DFT results

hexagonal HfGe (P63/mmc), optimized from the NiAs prototype | DFT (PBEsol) | in-plane ρ_0 × λ (⊥ c) 24.16 10⁻¹⁶ Ω m² | ρ_0 × λ (∥ c) 19.98 10⁻¹⁶ Ω m² | ΔE relative to Fm-3m 122.1 meV per atom
tetragonal BaLaIr2Ge2 (P4mm) | DFT (PBEsol) | in-plane ρ_0 × λ (⊥ c) 31.66 10⁻¹⁶ Ω m² | ρ_0 × λ (∥ c) 43.38 10⁻¹⁶ Ω m² | Poisson's ratio (Hill) 0.222 | longitudinal wave speed c_L in a polycrystal 3.195 km s⁻¹ | speed of sound (shear waves, polycrystal) 1.909 km s⁻¹ | Debye temperature (elastic) 221.6 K
AgIrZn2 (I-4m2) | r2SCAN meta-GGA | in-plane ρ_0 × λ (⊥ c) 12.40 10⁻¹⁶ Ω m² | ρ_0 × λ (∥ c) 7.913 10⁻¹⁶ Ω m²
HfIrRhIn (I-4m2) | DFT (PBEsol) | in-plane ρ_0 × λ (⊥ c) 100.8 10⁻¹⁶ Ω m² | ρ_0 × λ (∥ c) 6.223 10⁻¹⁶ Ω m² | Poisson's ratio (Hill) 0.303 | longitudinal wave speed c_L in a polycrystal 4.751 km s⁻¹ | speed of sound (shear waves, polycrystal) 2.524 km s⁻¹ | Debye temperature (elastic) 329.9 K
rock-salt TiN (Fm-3m), +1% biaxial strain in the (001) plane | optPBE-vdW | in-plane ρ_0 × λ (⊥ c) 6.258 10⁻¹⁶ Ω m² | ρ_0 × λ (∥ c) 6.074 10⁻¹⁶ Ω m² | ΔE vs. the undeformed cell 3.708 meV per atom | mean biaxial stress (tension positive) 6.132 GPa
tetragonal Y2IrIn (P4/mmm) | DFT (PBEsol) | in-plane ρ_0 × λ (⊥ c) 13.62 10⁻¹⁶ Ω m² | ρ_0 × λ (∥ c) 23.41 10⁻¹⁶ Ω m² | Poisson's ratio (Hill) 0.353 | longitudinal wave speed c_L in a polycrystal 3.656 km s⁻¹ | speed of sound (shear waves, polycrystal) 1.743 km s⁻¹ | Debye temperature (elastic) 206.2 K
tetragonal MgAuZn2 (P4/mmm) | vdW-DF2 | in-plane ρ_0 × λ (⊥ c) 7.587 10⁻¹⁶ Ω m² | ρ_0 × λ (∥ c) 8.195 10⁻¹⁶ Ω m²
hexagonal SrGa2 (strontium digallide) (P6/mmm), using the LaGa2 cell parameters | r2SCAN meta-GGA | in-plane ρ_0 × λ (⊥ c) 17.28 10⁻¹⁶ Ω m² | ρ_0 × λ (∥ c) 26.35 10⁻¹⁶ Ω m²
MgLaRu2Ge2 (P4mm) | DFT (PBEsol) | in-plane ρ_0 × λ (⊥ c) 21.81 10⁻¹⁶ Ω m² | ρ_0 × λ (∥ c) 31.77 10⁻¹⁶ Ω m² | Poisson's ratio (Hill) 0.299 | longitudinal wave speed c_L in a polycrystal 4.623 km s⁻¹ | speed of sound (shear waves, polycrystal) 2.475 km s⁻¹ | Debye temperature (elastic) 305.9 K
Ti2N (R-3m), on the lattice of Mo2N | DFT (PBEsol) | in-plane ρ_0 × λ (⊥ c) 9.080 10⁻¹⁶ Ω m² | ρ_0 × λ (∥ c) 7.433 10⁻¹⁶ Ω m²
face-centered cubic elemental silver, uniaxial strain ∥ [111]: -0.8% | WC | in-plane ρ_0 × λ (⊥ c) 8.588 10⁻¹⁶ Ω m² | ρ_0 × λ (∥ c) 8.491 10⁻¹⁶ Ω m² | ΔE vs. the undeformed cell 0.534 meV per atom | uniaxial stress (tension positive) -1.373 GPa
LaPdIn3 (I4mm) | DFT (PBEsol) | in-plane ρ_0 × λ (⊥ c) 14.80 10⁻¹⁶ Ω m² | ρ_0 × λ (∥ c) 17.54 10⁻¹⁶ Ω m² | Poisson's ratio (Hill) 0.374 | longitudinal wave speed c_L in a polycrystal 3.569 km s⁻¹ | speed of sound (shear waves, polycrystal) 1.601 km s⁻¹ | Debye temperature (elastic) 185.8 K